DFT results

* aqueous reduction half-cell reaction [WF₅(OH)] + H⁺ + e⁻ ⇌ [WF₅(H₂O)]: ωB97M-V/C-PCM//B3LYP-D4 with no outer waters (remark: the same calculation in ωB97M-V/SMD missed its lab check) E° vs SHE 0.09 V
* aqueous half-reaction [CuF4(H2O)2]⁻ + e⁻ ⇌ [CuF4]²⁻ + 2 H2O: ωB97M-V/C-PCM//B3LYP-D4 with no outer waters and a literature proton hydration energy (remark: the same calculation in ωB97M-V/SMD missed its lab check) E° vs SHE 2.31 V
* 0/−1 couple [WOF₃(H₂O)₂]/[WF₃(OH)₂(H₂O)]⁻ in water: ωB97M-V/C-PCM//B3LYP-D4 with no outer waters and a literature proton hydration energy (remark: the same calculation in ωB97M-V/SMD missed its lab check; a species may have a lower form) E° vs SHE -0.86 V
* the aqueous half-reaction [Ni(H2O2)(O2)(H2O)4]⁺ + e⁻ ⇌ [Ni(HO2)2(H2O)4], ligand, in any protonation state: peroxide: ωB97M-V/C-PCM//B3LYP-D4 with no outer waters and a literature proton hydration energy (remark: the same calculation in ωB97M-V/SMD missed its lab check; a ligand is largely a radical, so the oxidation state is only formal) E° vs SHE 0.34 V
* aqueous [TiF₆]²⁻/³⁻ couple: PBE0-D3(BJ)/SMD//B3LYP-D4 with 12 explicit outer waters (remark: the method's mean absolute error on like measurements is 0.19 V) E° vs SHE -0.74 V
* one-electron reduction of aqueous [Cu(C₆H₈N₃O₂)(H₂O)₄]⁺ to neutral [Cu(C₆H₈N₃O₂)(H₂O)] with release of 3 H₂O, ligand, in any protonation state: L-histidinate: ωB97M-V/C-PCM//B3LYP-D4 with no outer waters and a literature proton hydration energy (remark: the same calculation in ωB97M-V/SMD missed its lab check) E° vs SHE 0.35 V
* aqueous half-reaction [Ir(NH3)4(H2O)2]⁴⁺ + e⁻ ⇌ [Ir(NH3)4(H2O)2]³⁺: ωB97M-V/SMD//B3LYP-D4 with 12 explicit outer waters (remark: the method's mean absolute error on like measurements is 0.19 V; a structure keeps a stray imaginary mode; a species often fell apart among outer waters) E° vs SHE 2.22 V
* formation of [TiF(OH)(H₂O)₄]⁺ by H⁺-coupled single-electron reduction of [TiOF(H₂O)₄]⁺ in water: ωB97M-V/SMD//B3LYP-D4 with 12 explicit outer waters (remark: the method's mean absolute error on like measurements is 0.19 V) E° vs SHE 0.26 V